compound & space group & functional & modulus of elasticity in shear [GPa] & modulus of elasticity in tension [GPa] \\
\hline
MgCaSb2 & Pnma & r2SCAN+rVV10 & 29 & 70 \\